Calculated properties

We ran MACE-MPA-0+D3(BJ) (machine-learned potential) on Th2Se3S3 in Pm, #6 (remark: doubtful) and found that its energy of mixing from ThSe3 and ThS3 in the P21/m structure is 26.41 meV/atom.